monoclinic ZrO2 (P21/c), Ir on Zr's site, charge +1, spin 1, about C1 symmetry, nucleus: Zr with 7 O at 2.02 to 2.37 Å, 3.43 Å from the atom with the most spin by DD-PBE0 on HSE06 geometries (remark: hardly checked against measurements for such a metal; the ground state is unsure; the isotropic part is numerically unsure by about 3 MHz; the isotropic part lacks core polarization) => isotropic ⁹¹Zr HFCC -5.13 MHz
ordered Hf0.5Zr0.5O2 (Pc, No. 7), defect pair of C replacing O and Mg replacing Hf, polar orthorhombic phase, Hf and Zr in alternate (001) planes, charge -1, spin 1/2, on the O site with 2 Hf and 1 Zr at a mean 2.11 Å, about C1 symmetry, nucleus: Zr with 7 O at 2.02 to 2.28 Å and 1 C at 2.54 Å, 2.54 Å from the atom with the most spin by PBEsol on HSE06 geometries (remark: the isotropic part is numerically unsure by about 3 MHz; the isotropic part lacks core polarization) => isotropic ⁹¹Zr HFCC 5.90 MHz